Formula  Space group  Case  Functional  Result
Sc3Bi2Se  P63/mmc  (10-13) surface  r2SCAN+rVV10  work function φ 3.1 eV
trigonal Ag2PbSe2  P-3m1, No. 164  -  rev-vdW-DF2  calculated density 7.86 g/cm³; decomposition energy ΔEd (compound minus competing phases) 36 meV per atom
monoclinic Cu2InSe3  Cc, No. 9  (101)-oriented surface  r2SCAN+rVV10  γ_surf 0.6 J/m2
TlSc3N2  P63/mmc  -  DFT-r2SCAN  minimum anti-site pair energy 4.91 eV